| compound | system | functional | result |
|---|---|---|---|
| gaseous GaF3(thf) | name: trifluoro(tetrahydrofuran)gallium | ωB97M-V//ωB97X-D3(BJ) | weight of Ga-centered 4s orbitals in the fragmented anion's excess-electron orbital 45 %; weight of Ga-centered 4p orbitals in the fragmented anion's excess-electron orbital 25 %; weight of F-centered 2p orbitals in the fragmented anion's excess-electron orbital 23 %; portion of the attached electron's MO in the fragmented anion not spanned by the occupied free-atom shells 6 %; square root of the mean-square radius of the fragmented anion's excess-electron orbital 1.7 Å |
| gaseous GaCl3(OH2) | name: aquatrichlorogallium | ωB97M-V//ωB97X-D3(BJ) | weight of Ga-centered 4s orbitals in the fragmented anion's excess-electron orbital 37 %; weight of Cl-centered 3p orbitals in the fragmented anion's excess-electron orbital 35 %; weight of Ga-centered 4p orbitals in the fragmented anion's excess-electron orbital 20 %; portion of the attached electron's MO in the fragmented anion not spanned by the occupied free-atom shells 7 %; square root of the mean-square radius of the fragmented anion's excess-electron orbital 2.0 Å |